DFT results

Compound	Case	Theory	Remark	Harmonic vibrational frequency (intensity-weighted average) [1/cm]
Si(111), with one H on each top Si atom	band of the umbrella of CH3 bonded to C (3 modes per cell) at the reacting site after the step Si-H* + Hf(NEtMe)4 → Si-Hf(NEtMe)3* + HNEtMe, 1.2 nm² cell	rev-vdW-DF2	the product may have lower forms	1346